Simulation summary

compound & symmetry & method & result \\
\hline
hexagonal CMgZr2 & P63/mmc & DFT-r2SCAN & elastic constant (C11) 204 GPa; elastic constant (C12) 75.4 GPa; elastic constant (C13) 31.1 GPa; elastic constant (C33) 161 GPa; elastic constant (C44) 2.4 GPa \\
orthorhombic Al3Pt4Zr2 & Cmce & DFT-r2SCAN & reflectance (450 nm) 46 %; reflectance (550 nm) 47 %; reflectance (633 nm) 56 %; reflectance (650 nm) 56 % \\
rhombohedral B2Fr2HfO6 & R-3m & DFT-r2SCAN & electron density of states mass 0.47 m_e; effective density of conduction states at 300 K 8.1e+18 per cm³; distance to the next conduction band 1.40 eV; hole mass 2.0 m_e; hole density of states mass 3.5 m_e; effective density of valence states at 300 K 1.7e+20 per cm³ \\
tetragonal GeHfRu4Zn2 & P4/mmm & DFT-r2SCAN & net moment 0.1 μB per atom \\